compound; system; method; remark; Ti 2p3/2 core-level shift with respect to the substrate line [eV]
bare C54-TiSi2(001); "surface Ti atom (bonded to 5 Si, and to O of the adsorbate; level with the adsorbate-free surface's top heavy atom) beside reacted O2 (split into 2 × O (on Si and Ti)), coverage 0.64 per nm²"; PBEsol ΔSCF on r2SCAN+rVV10 geometries; "its lab check passed, but had no case like this; the thin slab distorts; the surface is metastable, as it has a lower form; other products may be lower"; 0.94
clean TiN(100) slab; "surface Ti atom (bonded to 5 N, and to C of the adsorbate; 0.1 Å above the adsorbate-free surface's top heavy atom) beside intact adsorbed butanal, adsorption density 0.86 nm⁻²"; PBEsol ΔSCF on r2SCAN+rVV10 geometries; its lab check passed, but had no case like this; 0.14